Crystal	Space group	Case	Theory	Remark	Highest-frequency Γ mode without LO–TO splitting [cm⁻¹]
CuBC4N4 (copper(I) tetracyanoborate)	No. 215	+2.4% isotropic strain within the (111) plane	r2SCAN+D3(BJ)	without LO-TO splitting	2312
Ge3Bi2SeTe5	R3m	-	r2SCAN+rVV10	without LO-TO splitting	195